Simulation summary

Formula, Case, Theory, Remark, q for E_VBM ≤ EF ≤ E_CBM in a-InGaZnO4 [e]
O-vacancy defect near the interface of an amorphous SiO2 film on amorphous InGaZnO4 (model #2), 2.1 Å into the amorphous InGaZnO4 from interface 2, TASK, one site in one model; shallow levels aren't counted; a lower structure may be missing, 2